First-principles data

Pd2NpSi2 in I4/mmm was studied in DFT-PBEsol (remark: not the ground state), where its lattice constant a equals 4.014 Å, its lattice constant c equals 10.25 Å, its density equals 10.18 g/cm³, its mean distance to the nearest neighbour equals 2.516 Å and its shortest distance between two atoms equals 2.305 Å.
Within DFT-r2SCAN, Y7Pt3 in P63mc is found to have a lattice constant a of 9.865 Å and a lattice constant c of 6.393 Å.
Al3Zn4AuLa2 in P-4m2 was studied in DFT-r2SCAN, where its lattice constant a equals 4.331 Å and its lattice constant c equals 10.70 Å.
Mn substituting for Si in Mg2SiO4 in Fd-3m (1 in 8) was studied in DFT-r2SCAN, where its lattice constant a equals 8.092 Å, its mean distance from the doped site to its 4 nearest neighbours equals 1.798 Å and its change in volume per atom equals 1.153 %.